Computed values

Task: estimate the DD-r²SCAN result for a N–Sr defect pair (N_O–Sr_Hf) in monoclinic hafnium(IV) oxide (lowest-energy configuration for each charge state) (remark: not checked against measurements).
Answer: min eig(Pij), elastic dipole tensor, q = +3, EF − E_VBM = 0 (positive for expansion) 10.4 eV, middle principal elastic dipole moment at charge +3, Fermi level at VBM (sign convention: positive expands the crystal) 21.7 eV and most positive principal value of the elastic dipole tensor for charge state +3, Fermi level pinned at the VBM (positive for an expansive defect) 27.1 eV

Q: What does DFT (r2SCAN) give for a Ga–Sc defect pair (Ga_Si–Sc_Si) in 4H-carborundum (lowest-energy configuration for each charge state) (remark: not checked against measurements)?
A: The min eig(Pij), elastic dipole tensor, q = -1, EF − E_VBM = 0 (positive for expansion) is 15.3 eV, the middle principal elastic dipole moment at charge -1, Fermi level at VBM (sign convention: positive expands the crystal) is 20.3 eV and the most positive principal value of the elastic dipole tensor for charge state -1, Fermi level pinned at the VBM (positive for an expansive defect) is 21.1 eV.

Task: estimate the hybrid DFT (HSE06) result for a Br interstitial in theta-aluminum(III) oxide [C2/m, monoclinic] (in the energetically most favorable arrangement on its migration route) (remark: not checked against measurements).
Answer: min eig(Pij), elastic dipole tensor, q = +1, EF − E_VBM = 0 (positive for expansion) 9.2 eV, middle principal elastic dipole moment at charge +1, Fermi level at VBM (sign convention: positive expands the crystal) 20.1 eV and most positive principal value of the elastic dipole tensor for charge state +1, Fermi level pinned at the VBM (positive for an expansive defect) 46.0 eV

Task: estimate the DFT (r2SCAN) result for a Sc–H defect pair (Sc_Ga–H_i) in alpha-gallium mononitride (lowest-energy configuration for each charge state) (remark: not checked against measurements).
Answer: min eig(Pij), elastic dipole tensor, q = +1, EF − E_VBM = 0 (positive for expansion) 7.5 eV, middle principal elastic dipole moment at charge +1, Fermi level at VBM (sign convention: positive expands the crystal) 11.3 eV and most positive principal value of the elastic dipole tensor for charge state +1, Fermi level pinned at the VBM (positive for an expansive defect) 13.7 eV

Q: What does DD-r²SCAN give for a Pt–Te defect pair (Pt_Si–Te_Si) in diamond cubic elemental silicon [Fd-3m, cubic] (lowest-energy configuration for each charge state)?
A: The min eig(Pij), elastic dipole tensor, q = +2, EF − E_VBM = 0 (positive for expansion) is 1.5 eV, the middle principal elastic dipole moment at charge +2, Fermi level at VBM (sign convention: positive expands the crystal) is 1.5 eV and the most positive principal value of the elastic dipole tensor for charge state +2, Fermi level pinned at the VBM (positive for an expansive defect) is 18.3 eV.

Q: What does DD-r²SCAN give for a Cl–Ge defect pair (Cl_O–Ge_Zr) in monoclinic zirconium(IV) oxide [P21/c, monoclinic] (lowest-energy configuration for each charge state) (remark: not checked against measurements)?
A: The min eig(Pij), elastic dipole tensor, q = -1, EF − E_VBM = 0 (positive for expansion) is 5.5 eV, the middle principal elastic dipole moment at charge -1, Fermi level at VBM (sign convention: positive expands the crystal) is 14.7 eV and the most positive principal value of the elastic dipole tensor for charge state -1, Fermi level pinned at the VBM (positive for an expansive defect) is 26.1 eV.

Q: What does DD-r²SCAN give for Al on Si's site next to F on O's site in α-quartz SiO2 [P3221] (in its lowest form at each charge) (remark: not checked against measurements)?
A: The lowest eigenvalue of the elastic dipole tensor in charge state 0 (positive for lattice expansion) is 0.5 eV, the intermediate eigenvalue of the elastic dipole tensor in charge state 0 (positive for lattice expansion) is 1.7 eV and the largest eigenvalue of the defect force-dipole tensor at charge 0 (positive when the defect expands the lattice) is 3.6 eV.

Q: What does hybrid DFT (HSE06) give for a Ga–Si defect pair (Ga_Ge–Si_Ge) in rutile germanium(IV) oxide (lowest-energy configuration for each charge state) (remark: not checked against measurements)?
A: The min eig(Pij), elastic dipole tensor, q = -1, EF − E_VBM = 0 (positive for expansion) is -4.5 eV, the middle principal elastic dipole moment at charge -1, Fermi level at VBM (sign convention: positive expands the crystal) is -3.8 eV and the most positive principal value of the elastic dipole tensor for charge state -1, Fermi level pinned at the VBM (positive for an expansive defect) is 0.1 eV.

Q: What does DFT (r2SCAN) give for a Zr–vacancy defect pair (Zr_La–Va_O) in hexagonal lanthanum sesquioxide (lowest-energy configuration for each charge state) (remark: not checked against measurements)?
A: The min eig(Pij), elastic dipole tensor, q = +3, EF − E_VBM = 0 (positive for expansion) is -9.9 eV, the middle principal elastic dipole moment at charge +3, Fermi level at VBM (sign convention: positive expands the crystal) is -9.6 eV and the most positive principal value of the elastic dipole tensor for charge state +3, Fermi level pinned at the VBM (positive for an expansive defect) is 2.8 eV.

Q: What does hybrid DFT (HSE06) give for a Fe–H defect pair (Fe_Ga–H_i) in monoclinic gallium sesquioxide (lowest-energy configuration for each charge state) (remark: the pair may not be bound; the supercell may bias an open shell's anisotropy; not checked against measurements)?
A: The min eig(Pij), elastic dipole tensor, q = +2, EF − E_VBM = 0 (positive for expansion) is -0.2 eV, the middle principal elastic dipole moment at charge +2, Fermi level at VBM (sign convention: positive expands the crystal) is 2.8 eV and the most positive principal value of the elastic dipole tensor for charge state +2, Fermi level pinned at the VBM (positive for an expansive defect) is 5.1 eV.

Task: estimate the DD-r²SCAN result for a Hf–Mg defect pair (Hf_Al–Mg_Al) in 2H-aluminium nitride (lowest-energy configuration for each charge state) (remark: not checked against measurements).
Answer: min eig(Pij), elastic dipole tensor, q = -1, EF − E_VBM = 0 (positive for expansion) 9.6 eV, middle principal elastic dipole moment at charge -1, Fermi level at VBM (sign convention: positive expands the crystal) 25.0 eV and most positive principal value of the elastic dipole tensor for charge state -1, Fermi level pinned at the VBM (positive for an expansive defect) 25.5 eV

Task: estimate the DFT (r2SCAN) result for Ru replacing Ga in zinc-blende gallium monoarsenide [F-43m, cubic] (lowest-energy configuration for each charge state).
Answer: lowest eigenvalue of the elastic dipole tensor in charge state 0 (positive for lattice expansion) -3.7 eV, intermediate eigenvalue of the elastic dipole tensor in charge state 0 (positive for lattice expansion) -3.2 eV and largest eigenvalue of the defect force-dipole tensor at charge 0 (positive when the defect expands the lattice) 2.9 eV

Q: What does hybrid DFT (HSE06) give for a Ga–Li defect pair (Ga_Ge–Li_i) in diamond-cubic germanium (lowest-energy configuration for each charge state)?
A: The lowest eigenvalue of the elastic dipole tensor in charge state 0 (positive for lattice expansion) is 3.2 eV, the intermediate eigenvalue of the elastic dipole tensor in charge state 0 (positive for lattice expansion) is 3.2 eV and the largest eigenvalue of the defect force-dipole tensor at charge 0 (positive when the defect expands the lattice) is 3.8 eV.

Task: estimate the DFT (r2SCAN) result for interstitial Ni in Si2N2O [Cmc21] (in the lowest form on its migration path) (remark: a rival form or path lies close; the supercell may bias an open shell's anisotropy; not checked against measurements).
Answer: min eig(Pij), elastic dipole tensor, q = +1, EF − E_VBM = 0 (positive for expansion) -5.6 eV, middle principal elastic dipole moment at charge +1, Fermi level at VBM (sign convention: positive expands the crystal) -4.2 eV and most positive principal value of the elastic dipole tensor for charge state +1, Fermi level pinned at the VBM (positive for an expansive defect) -1.1 eV

Q: What does DFT (r2SCAN) give for C on O's site next to Sc on Hf's site in HfZrO4 [Pc] (an ordered alloy, in its lowest form at each charge) (remark: not checked against measurements)?
A: The min eig(Pij), elastic dipole tensor, q = -1, EF − E_VBM = 0 (positive for expansion) is -1.5 eV, the middle principal elastic dipole moment at charge -1, Fermi level at VBM (sign convention: positive expands the crystal) is 15.2 eV and the most positive principal value of the elastic dipole tensor for charge state -1, Fermi level pinned at the VBM (positive for an expansive defect) is 16.7 eV.

Task: estimate the DD-r²SCAN result for a N–vacancy defect pair (N_P–Va_P) in zinc-blende indium monophosphide [F-43m, cubic] (in the energetically most favorable arrangement on its migration route) (remark: a rival form or path lies close; the same calculation in r2SCAN missed its lab check).
Answer: min eig(Pij), elastic dipole tensor, q = -1, EF − E_VBM = 0 (positive for expansion) -25.8 eV, middle principal elastic dipole moment at charge -1, Fermi level at VBM (sign convention: positive expands the crystal) -24.7 eV and most positive principal value of the elastic dipole tensor for charge state -1, Fermi level pinned at the VBM (positive for an expansive defect) -13.3 eV